Computed values

| crystal | space group | case | functional | V-site substitutional solution enthalpy of Lu [eV] | ΔH_sol(Lu on V site) at saturation [eV] | ΔV per Lu-for-V substitution [Å3] |
|---|---|---|---|---|---|---|
| V8C7 | P4_332 | Lu at infinite dilution | r²SCAN | 0.19 | 1.43 | 7.8 |